DFT results

r2SCAN+rVV10 run on BaHfS3 (space group Pnma) finished: CBM effective mass = 0.38 m0
r²SCAN run on Sr2CdWO6 (space group P21/c) finished: CBM effective mass = 2.15 m0